{"compound": "gaseous Mo(OH)6", "method": "PBE0-D3(BJ)", "molecular dipole moment [D]": 2.10, "highest occupied molecular orbital (HOMO) energy [eV]": -8.88, "computed ΔE_HOMO-LUMO [eV]": 5.55, "zero-point correction [kJ/mol]": 223.9, "standard absolute molar entropy, 298 K [J/(mol K)]": 391, "harmonic vibrational frequency of the most intense IR band [cm-1]": 674}
{"compound": "gaseous CF2O", "method": "PBE0-D3(BJ)", "μ [D]": 1.10, "highest occupied molecular orbital energy [eV]": -10.40, "computed E_LUMO − E_HOMO [eV]": 9.94, "vibrational zero-point energy [kJ/mol]": 37.5, "S⦵ at 298 K [J/(mol K)]": 259}
{"compound": "gaseous Ti(OEt)2", "system": "name: diethoxotitanium", "method": "ωB97M-V without VV10//ωB97X-D3(BJ)", "electric dipole moment [D]": 0.34}
{"compound": "Ni + As system (two neutral atoms in free space)", "system": "lowest-lying state found, taken as positive with the positive pole at As", "method": "scalar-relativistic r²SCAN", "dipole moment with the atoms 0.25 Å apart [D]": -1.14, "dipole moment with the atoms 0.3 Å apart [D]": 0.45, "dipole moment with the atoms 0.35 Å apart [D]": 0.02, "dipole moment with the atoms 0.4 Å apart [D]": 0.09, "dipole moment with the atoms 0.45 Å apart [D]": 2.37, "dipole moment with the atoms 0.5 Å apart [D]": 3.22}